Simulation summary

Compound; Space group; System; Theory; Remark; Result
hexagonal N; P6₃/mmc, no. 194; -; PBEsol+D3(BJ); -; lowest zone-center optical phonon frequency (negative if imaginary) -46.60 cm^-1
RbPbIrH6; P3m1; -; PET-OMAD-S (machine-learned potential); -; lowest zone-center optical phonon frequency (negative if imaginary) 95.86 cm^-1
cubic ZrMnZn₄; F-43m, no. 216; -; r2SCAN; -; lowest zone-center optical phonon frequency (negative if imaginary) 96.14 cm^-1
hexagonal ordered Si₀.₅Sn₀.₅; P6₃mc, no. 186; at p = 1 GPa; PBEsol; -; "lowest zone-center optical phonon frequency (negative if imaginary) 41.57 cm^-1; κ_l,avg (300 K) 56.57 W/(m·K); lattice contribution to the thermal conductivity normal to the c axis at 300 K 59.37 W/(m·K); κ_L along the c axis at 300 K 50.96 W/(m·K); average κ_L at 300 K (isotopically pure) 65.71 W/(m·K)"
cubic MgSc₃O; Pm-3m, no. 221; applied [110]–[001] shear of +1.5%; HSE12; -; lowest zone-center optical phonon frequency (negative if imaginary) 217.5 cm^-1
orthorhombic Y₂SSe₂; Immm, no. 71; -; LDA; -; lowest zone-center optical phonon frequency (negative if imaginary) 95.21 cm^-1
tetragonal Lu₂PdAg; P4/mmm, no. 123; -; HSE06; -; lowest zone-center optical phonon frequency (negative if imaginary) 67.31 cm^-1
stannite Cu₂MnSnSe₄; I-42m, no. 121; +2% equibiaxial strain in (001), other strain components zero; PBEsol; -; lowest zone-center optical phonon frequency (negative if imaginary) 58.26 cm^-1
orthorhombic Pd₄ZnCuAl₂; Cmmm, no. 65; -; r2SCAN; -; lowest zone-center optical phonon frequency (negative if imaginary) 18.89 cm^-1
trigonal Ta₂Ti₂CN; P3m1, no. 156; -; PET-OMAD-S (machine-learned potential); -; lowest zone-center optical phonon frequency (negative if imaginary) 53.47 cm^-1
D022 VNi3; I4/mmm; +1.12% shear strain between [100] and [001]; PET-OMat-S (machine-learned potential); -; lowest zone-center optical phonon frequency (negative if imaginary) 202.8 cm^-1
rhombohedral MgGeN₂; R3m, no. 160; -; PBEsol; -; "lowest zone-center optical phonon frequency (negative if imaginary) 150.6 cm^-1; κ_l,avg (300 K) 47.72 W/(m·K); lattice contribution to the thermal conductivity normal to the c axis at 300 K 54.16 W/(m·K); κ_L along the c axis at 300 K 34.85 W/(m·K); average κ_L at 300 K (isotopically pure) 53.81 W/(m·K)"
TiAu5; Cmmm; at 15 GPa; r2SCAN; -; lowest zone-center optical phonon frequency (negative if imaginary) 68.46 cm^-1
monoclinic ordered Zr₀.₅Hf₀.₅SeTe; P2/m, no. 10; -; r²SCAN+rVV10; -; lowest zone-center optical phonon frequency (negative if imaginary) 58.65 cm^-1
tetragonal HfMo₂VC₄; I4/mmm, no. 139; -; PET-MAD-S 1.6 (machine-learned potential); -; lowest zone-center optical phonon frequency (negative if imaginary) -148.4 cm^-1
rhombohedral Zr₃Si₃N₈; R-3m, no. 166; -; PBEsol; -; lowest zone-center optical phonon frequency (negative if imaginary) 119.5 cm^-1
tetragonal SrFe₂S₄; I4/m, no. 87; -; PBEsol; -; lowest zone-center optical phonon frequency (negative if imaginary) -32.36 cm^-1
orthorhombic Ta₂Mn₂Ir₃Rh; Fmmm, no. 69; -; MACE-MPA-0 (machine-learned potential); -; lowest zone-center optical phonon frequency (negative if imaginary) 64.88 cm^-1
ZrMo2N; P4/nmm; -; PET-MAD-S 1.6 (machine-learned potential); -; lowest zone-center optical phonon frequency (negative if imaginary) 97.16 cm^-1
tetragonal ZrSn₂Ga; I4/mmm, no. 139; -; PET-OMAD-S (machine-learned potential); -; lowest zone-center optical phonon frequency (negative if imaginary) 83.17 cm^-1
rhombohedral KHI₂; R-3m, no. 166; -; SevenNet-0 (machine-learned potential); doubtful: it relaxed to a cell whose proportions differ from the given one's by over 8%; lowest zone-center optical phonon frequency (negative if imaginary) -1052 cm^-1
Hg7S3SeTe3; R3m; -; Stillinger-Weber (force field); -; lowest zone-center optical phonon frequency (negative if imaginary) 18.01 cm^-1
trigonal InAl₃P₃N; P3m1, no. 156; -; PBEsol; -; lowest zone-center optical phonon frequency (negative if imaginary) 56.32 cm^-1
SrCdAsI; R-3m; +2% biaxial strain in the (0001) plane; rVV10; -; lowest zone-center optical phonon frequency (negative if imaginary) 26.24 cm^-1